r²SCAN+rVV10 predicts that the reaction AsH3(g) → AsH2* + H* (dissociative adsorption; AsH2 goes to the Al atom and H to the N atom) at two top atoms that face each other across a trough (bare Al and bare N) on bare AlN (10-10) surface (periodic cell with a 1.23 nm² cross section) has a product bond length r(As–Al) for the newly formed bond of 2.49 angstrom and a product bond length r(H–N) for the newly formed bond of 1.03 angstrom.